Computed values

Within DFT-PBEsol, orthorhombic ReO₃ (space group Pmmm, #47) is found to have a density ρ of 7.06 g cm⁻³ and a DOS at E_F of 0.27 per eV per atom. In experiments on ReO3 (Pm-3m), the density is 7.43 g/cm³.
orthorhombic LiPd₃ (space group Cmmm, #65) was studied in DFT-PBEsol, where its density ρ equals 9.70 g cm⁻³ and its DOS at E_F equals 0.95 per eV per atom.
Within DFT-PBE, cubic Ca₂HgPb (space group Fm-3m, #225) is found to have a density ρ of 6.95 g cm⁻³, a ΔE vs. competing phases of -65 meV atom⁻¹, a cohesive energy (E_coh) of 2.34 eV atom⁻¹ and a DOS at E_F of 0.04 per eV per atom.
Within DFT-r2SCAN, RhBiSb (space group P21/c) is found to have a density ρ of 10.21 g cm⁻³, a ΔE vs. competing phases of -11 meV atom⁻¹, a cohesive energy (E_coh) of 3.80 eV atom⁻¹ and a DOS at E_F of 0.09 per eV per atom.
orthorhombic Cs₂PtTe₂ (space group Immm, #71) was studied in r2SCAN+rVV10, where its density ρ equals 6.33 g cm⁻³, its ΔE vs. competing phases equals -48 meV atom⁻¹ and its cohesive energy (E_coh) equals 3.50 eV atom⁻¹.
Within DFT-r2SCAN, ScPt2In (space group I4/mmm) is found to have a density ρ of 13.06 g cm⁻³, a cohesive energy (E_coh) of 5.46 eV atom⁻¹ and a DOS at E_F of 0.41 per eV per atom.
SBr2 (space group I-42d) was studied in r2SCAN+rVV10, where its density ρ equals 3.54 g cm⁻³ and its cohesive energy (E_coh) equals 1.94 eV atom⁻¹.
hexagonal CsCoBr₃ (space group P6₃/mmc, #194) was studied in r2SCAN+U+rVV10, where its density ρ equals 4.70 g cm⁻³ and its ΔE vs. competing phases equals -23 meV atom⁻¹.
Sr2GaOsO6 (space group Cmmm) was studied in DFT-r2SCAN, where its density ρ equals 7.34 g cm⁻³, its ΔE vs. competing phases equals 13 meV atom⁻¹ and its cohesive energy (E_coh) equals 5.44 eV atom⁻¹.
Within r2SCAN+U, orthorhombic K₂LiV₃O₉ (space group Pna2₁, #33) is found to have a density ρ of 2.73 g cm⁻³.
Within DFT-r2SCAN, tetragonal IrPtAl₂ (space group P4/mmm, #123) is found to have a density ρ of 13.18 g cm⁻³, a ΔE vs. competing phases of 72 meV atom⁻¹, a cohesive energy (E_coh) of 6.00 eV atom⁻¹ and a DOS at E_F of 0.18 per eV per atom.
Within DFT-PBE, cubic perovskite CsEuF₃ is found to have a density ρ of 5.01 g cm⁻³, a ΔE vs. competing phases of -1 meV atom⁻¹, a cohesive energy (E_coh) of 4.54 eV atom⁻¹ and a DOS at E_F of 0.38 per eV per atom.
MnP-type PtGe (space group Pnma) was studied in DFT-r2SCAN, where its density ρ equals 13.54 g cm⁻³, its ΔE vs. competing phases equals -32 meV atom⁻¹, its cohesive energy (E_coh) equals 5.25 eV atom⁻¹ and its DOS at E_F equals 0.24 per eV per atom.
tetragonal AcSCl (space group P4/nmm, #129) was studied in DFT-r2SCAN, where its density ρ equals 5.44 g cm⁻³, its ΔE vs. competing phases equals 11 meV atom⁻¹ and its cohesive energy (E_coh) equals 5.29 eV atom⁻¹.
Rh3PS4 (space group Cc) was studied in DFT-r2SCAN, where its density ρ equals 6.19 g cm⁻³, its ΔE vs. competing phases equals 48 meV atom⁻¹ and its cohesive energy (E_coh) equals 4.60 eV atom⁻¹.
Within r2SCAN+rVV10, orthorhombic Bi₂O₃ (space group Cmc2₁, #36) is found to have a density ρ of 8.96 g cm⁻³, a ΔE vs. competing phases of 109 meV atom⁻¹ and a cohesive energy (E_coh) of 3.96 eV atom⁻¹. In the lab, Bi2O3 (P21/c) shows a cohesive energy of 1735.6 kJ/mol (298 K, enthalpy of atomisation at 298.15 K). In the lab, Bi2O3 (bismite, P21/c) shows a density of 9 g/cm³.
Within DFT-r2SCAN, hexagonal SmGa₂ (space group P6/mmm, #191) is found to have a density ρ of 7.37 g cm⁻³, a ΔE vs. competing phases of -67 meV atom⁻¹ and a DOS at E_F of 0.38 per eV per atom.
SmMnCoSiC (space group Amm2) was studied in DFT-r2SCAN, where its density ρ equals 7.25 g cm⁻³, its ΔE vs. competing phases equals 34 meV atom⁻¹ and its DOS at E_F equals 0.34 per eV per atom.
Within r2SCAN+rVV10, monoclinic KNaSi₈ (space group Pm, #6) is found to have a density ρ of 2.25 g cm⁻³, a ΔE vs. competing phases of 55 meV atom⁻¹, a cohesive energy (E_coh) of 4.06 eV atom⁻¹ and a DOS at E_F of 0.25 per eV per atom.
cubic Yb₃PbO (space group Pm-3m, #221) was studied in r2SCAN+rVV10, where its density ρ equals 11.44 g cm⁻³, its cohesive energy (E_coh) equals 4.30 eV atom⁻¹ and its DOS at E_F equals 0.322 per eV per atom.
cubic CsFeTiO₄ (space group F-43m, #216) was studied in r2SCAN+U+rVV10, where its density ρ equals 3.31 g cm⁻³.
trigonal SbTeBr (space group P3m1, #156) was studied in vdW-DF3-opt2, where its density ρ equals 5.57 g cm⁻³ and its ΔE vs. competing phases equals -37 meV atom⁻¹.
monoclinic Zn₂Mn₃O₈ (space group C2/m, #12) was studied in DFT-PBE, where its density ρ equals 5.15 g cm⁻³, its ΔE vs. competing phases equals -17 meV atom⁻¹ and its cohesive energy (E_coh) equals 4.61 eV atom⁻¹. In the lab, Zn2Mn3O8 (ordered spinel) shows a density of 5.06 g/cm³ (X-ray density).
Within DFT-r2SCAN, triclinic Ag₂AuCl₅ (space group P-1, #2) is found to have a density ρ of 4.80 g cm⁻³, a ΔE vs. competing phases of 65 meV atom⁻¹ and a cohesive energy (E_coh) of 2.43 eV atom⁻¹.